DFT results

compound  space group  case  functional  remark  result
cubic Co (cobalt)  Fm3̄m  (111)[1̄1̄2] shear loading, all other σij = 0  DFT (PBEsol)  past the first instability in PBEsol  volume change (at 17.5% shear strain) 1.4 %; volume change (at 21% shear strain) 2.1 %; volume change (at 24.5% shear strain) 3.0 %; volume change (at 28% shear strain) 4.0 %; volume change (at 31.5% shear strain) 4.8 %
amorphous mixed oxide of indium, gallium and zinc in the atomic proportions 1:3:2  -  O atom (bonded to 2 Ga and 1 Zn; 3.62 Å from the defect) at interstitial H (charge -1; as H on metal; nearest metals Ga at 1.8 Å, Zn at 1.8 Å, Zn at 2.8 Å, In at 2.9 Å and Ga at 3.1 Å)  LAK on r²SCAN geometries  such values missed their lab check; a learned potential made the glass; usually not the lowest form at this charge  quadrupole coupling C_Q of ¹⁷O 3.88 MHz
gaseous Rh(C2H5)(acac)(cod)I  -  acac: acetylacetonate, cod: 1,5-cyclooctadiene  ωB97X-D3(BJ)  -  dipole moment 5.81 D
wet-etch step hydrolysing the Ge-H bond of Ge(GeH₃)₃-H (Ge cluster model) with water and assisting H₃PO₄  -  direct reaction in 1 M etchant without forming an adduct, 3 extra explicit solvent waters  ωB97M-V/SMD//B3LYP-D4  this method missed its lab check; ωB97M-V's barriers for Ge and SiGe are far above those from measured etch rates  Gibbs energy barrier at 25 °C (largest rise from the reactants or any minimum reached first) 156.7 kJ/mol; log10 of the Eyring rate per bond in s⁻¹ (25 °C, 1 mol/L of etchant) -14.7; log10 of the second-order Eyring rate constant per bond in L mol⁻¹ s⁻¹ (25 °C, dilute limit) -14.7
the gas-phase dissociative electron attachment e⁻ + Se(tBu)2 → Se(tBu) + tBu⁻  -  -  PBE0-D3(BJ)//ωB97X-D3(BJ)  not checked against measurements  thermochemical threshold energy at 0 K 2.48 eV
Q³ α-cristobalite SiO₂(101) surface (4.9 SiOH nm⁻²)  -  band of the Si-O stretch of O bonded to Hf and Si (mixed with the Hf-O stretch of O bonded to Hf and Si; one mode per cell) at the reacting site after the step O-H* + HfI4 → O-HfI3* + HI, 1.6 nm² per periodic cell  HSE06-D3(BJ)  the product may have lower forms  mean length of the stretching bonds 1.619 Å
amorphous mixed oxide of indium, gallium and zinc in the atomic proportions 3:2:1  -  O atom (bonded to 1 In and 2 Ga; 2.99 Å from the defect) at an O vacancy with two H 2.1 and 4.1 Å away (charge +2; as one H on metal and a hydroxyl; the missing O was bonded to 1 In and 2 Ga; the metals nearest to the vacant site are Ga at 2.4 Å, In at 2.5 Å, Ga at 2.6 Å, In at 3.2 Å and In at 3.3 Å)  r2SCAN meta-GGA  such values missed their lab check; a learned potential made the glass  quadrupole coupling C_Q of ¹⁷O 5.60 MHz; field-gradient asymmetry η 0.47
one tungsten adatom on a 1×1 commensurate tantalum overlayer two atomic layers thick on Mo(110)  -  -  r²SCAN+rVV10  not checked against measurements; the added element's arrangement is assumed  hopping diffusion barrier in the easiest direction 0.630 eV
R3m InGaZnO₄ with 11.1% of the Zn atoms replaced by Re (1.4×10²¹ cm⁻³)  -  crystal with distinct Ga and Zn layers, neutral supercell doping, frozen undoped r2SCAN lattice, site point group 1, scalar-relativistic (no SOC)  TASK on r²SCAN geometries  not checked against measurements; another form is close in energy, and other methods may prefer it  Fermi level above the conduction band edge (undoped host with as many electrons in jellium) 1.261 eV
S adatom on bare NiAl(110)  -  -  r²SCAN+rVV10  this method missed its lab check on barriers  hopping diffusion barrier in the easiest direction 0.605 eV
homogeneous gas reaction RuOF₄ + H₂S → Ru(OH)(SH)F₄ (addition route)  -  -  ωB97X-D3(BJ)  spin-contaminated  activation entropy at 298 K and 1 bar (from separated reactants, triplet path) -130.1 J/(mol K); zero-point contribution to the activation enthalpy (from separated reactants, triplet path) -4.3 kJ/mol
breaking of the silicon–germanium bond of Si(GeH₃)₃-GeH₃, a cluster mimicking SiGe, by the F⁻ anion with the NH₄⁺ cation in water  -  reactants plus 3 explicit H2O, preformed etchant complex conc. 1 M, associative mechanism  ωB97M-V/SMD//B3LYP-D4  this method missed its lab check  electronic energy of the reactant complex relative to the separated reactants -32.4 kJ/mol; electronic energy of the first transition state relative to the separated reactants (Si-F forms) 25.6 kJ/mol; electronic energy of the first intermediate relative to the separated reactants (adduct) 6.7 kJ/mol; electronic energy of the second transition state relative to the separated reactants (Si-Ge breaks) 39.1 kJ/mol; electronic energy of the second intermediate relative to the separated reactants (with the bond broken and a new group on the center) 30.9 kJ/mol; electronic energy of the third transition state relative to the separated reactants (2 H transfers) 75.0 kJ/mol
aqueous cleavage of the Si-O bond of Si(CH3)2-O in the ring Si(CH3)2O(SiH2O)3 (a cluster model of a low-k organosilicate) by F⁻  -  extra explicit waters: 3, etchant: 1 M, mechanism: associative  PBE0-D3(BJ)/SMD//B3LYP-D4  this method missed its lab check  Gibbs energy barrier at 25 °C (largest rise from the reactants or any minimum reached first) 85.7 kJ/mol; log10 of the Eyring rate per bond in s⁻¹ (25 °C, 1 mol/L of etchant) -2.2
t-zirconium dioxide  -  point defect Feᵢ  r²SCAN with HSE06 band edges  a lower state may be missing; a further charge may be stable; a charge may not be stable  lowest stable charge -2 e
W substituting for Co at the coincidence interface of Si-terminated CoSi₂(111) with Ru(0001)  -  solute coverage 1 atom per 0.86 nm², 7:13 coincidence cell, 5.2° rotation, Ru strained 2% and 2%  DFT (PBEsol)  not checked against measurements; an idealized interface, with no sites tried inside the Ru  segregation energy from its most stable form, off the lattice sites beside an empty Co site, in bulk CoSi2 (negative if bound) (most stable site) -1.90 eV
polar orthorhombic (Pca21) ZrO₂ with Ba on 3.12% of the cation sites and Nb on 6.25% of the cation sites  -  σ = 0, Zr₂₉Nb₂BaO₆₄ SQS (one configuration), homogeneous P reversal through Pbcm, O anions traversing the metal planes  DFT-LDA  not checked against measurements  switching barrier 113.1 meV per formula unit; energy of the reversed state relative to the start, with the dopants left in place -0.1 meV per formula unit; spontaneous polarization (half the charge switched along c) 65.3 μC/cm²
hydroxylated h-La₂O₃(0001) with 10.0 OH/nm²  -  reaction O-AlMeCl* + H2O → O-AlCl(OH)* + CH4 (co-reactant's ligand exchange; following O-H* + AlMe2Cl → O-AlMeCl* + CH4; the grafted Al is bonded to one O and one OH of the surface), in-plane supercell area 1.20 nm²  HSE06-D3(BJ)//r²SCAN+rVV10  not checked against measurements  adsorption energy before reaction (negative if bound) -0.86 eV; reaction energy (from the separated reactants to the separated products) -1.40 eV; reaction energy (from the separated reactants to the separated products, at the best site found) -1.47 eV; reaction energy (from the separated reactants to the adsorbed products, before desorption) -1.59 eV; desorption energy of the gaseous product 0.20 eV
V_O + 2H defect close to the interface of HfO₂/SiO₂ on Si₀.₇₅Ge₀.₂₅(001) strained to match Si  -  on the amorphous SiO₂ side, 1.3 Å from interface 1 between SiO₂ and the top (001) face of Si₀.₇₅Ge₀.₂₅  r2SCAN meta-GGA  one site in one model; not checked against measurements  binding energy (positive if bound) relative to 2 free H atoms (charge +2 before and after) 4.83 eV; binding energy (positive if bound) relative to 2 free H atoms (charge 0 before and after) 6.02 eV; binding energy (positive if bound) relative to 2 free H atoms (Fermi level at the VBM of Si0.75Ge0.25) 6.02 eV; binding energy (positive if bound) relative to 2 free H atoms (Fermi level at mid-gap of Si0.75Ge0.25) 6.02 eV; binding energy (positive if bound) relative to 2 free H atoms (Fermi level at the CBM of Si0.75Ge0.25) 6.02 eV
otherwise H-covered Al0.5Ga0.5N(0001)  -  reaction NH2* + H* → NH3(g) (recombinative desorption) at two neighbouring top atoms (Ga-NH2 and Ga-H), H on three top atoms in four, 1.02 nm² cell  HSE06-D3(BJ)//r²SCAN+rVV10  its k-points omit Γ, so the gap may be too wide; one random arrangement of the alloy; the surface rearranged as it relaxed  calculated gap of the thin slab with its surface states (at the transition state) 2.33 eV; calculated gap of the thin slab with its surface states (after the step, with any gaseous product gone) 1.98 eV; highest occupied level of the slab (after the step, with any gaseous product gone, relative to vacuum) -5.88 eV; lowest unoccupied level of the slab (after the step, with any gaseous product gone, relative to vacuum) -3.90 eV
gas-phase reaction MoCp2 + B(OH)(OSiH3)2 → MoH(OB(OSiH3)2)Cp2  -  second reactant: a molecular model of boron's hydroxyl; surface modeled: silica  r²SCAN-D4//ωB97X-D3(BJ)  not checked against measurements  activation enthalpy at 298 K (from separated reactants, triplet path) 66.8 kJ/mol
trigonal Ni₂Al₃  P3̄m1  Si diffusion via vacancies, replacing nickel, with a nickel-site vacancy as its partner  RPBE on r²SCAN geometries  the same calculation in r2SCAN missed its lab check; the whole cell distorts, so it may depend on the cell's size; an upper bound  activation energy of diffusion at a fixed vacancy concentration 2.37 eV
cubic Mo₃Al  Pm3̄n  point defect Bᵢ, B at the most stable site, with 5 Mo and 2 Al neighbors, relative to α-rhombohedral boron  r2SCAN meta-GGA  not checked against measurements  solution energy (without zero-point energy) 2.49 eV
amorphous In-Ga-Zn oxide (In:Ga:Zn = 2:3:1)  -  O atom (bonded to 1 In and 2 Ga; 3.32 Å from the defect) at an O vacancy holding two H (charge 0; as two H on metals; the missing O was bonded to 1 In and 2 Ga; nearest metals Ga at 1.8 Å, In at 2.2 Å, Ga at 2.4 Å, Ga at 3.4 Å and Ga at 3.8 Å)  HSE06 on r²SCAN geometries  such values missed their lab check; a learned potential made the glass  quadrupole coupling C_Q of ¹⁷O 2.99 MHz
an extra V atom in amorphous TaB2  -  relaxed from the largest voids, mean over sites  r2SCAN meta-GGA  a learned potential made the glass  Bader charge of V (at the easiest hop's saddle) 0.90 e; Bader volume of V (at the easiest hop's saddle) 9.8 Å³; magnetic moment of V (at the easiest hop's saddle) 0 μB; distance from V to its nearest atom (at the easiest hop's saddle) 2.07 Å